Simulation summary

bare TiN(100), TiI4 adsorbed on a full inhibitor layer of butanethiol (bound by BuSH → C4H9S* + ½ H2; 5.6 per nm²), less one molecule per cell,, 1.78 nm² cell; rev-vdW-DF2//r2SCAN+rVV10 (remark: not checked against measurements; the reference layer relaxed to a lower form); energy of molecular adsorption, with negative values meaning bound: -0.50 eV